## Cl/c-TaN(100) (cubic phase) with 1.3 Cl atoms nm⁻² adsorbed on the originally clean surface, 0.77 nm² surface cell
r2SCAN+rVV10 results
remark: from a provisional projection; the starting surface has a lower form
mean Cl-Ta ICOHP for added Cl bonded to 1 Ta: -4.49 eV
average Cl–Ta ICOBI of added Cl atoms coordinated to 1 Ta: 0.68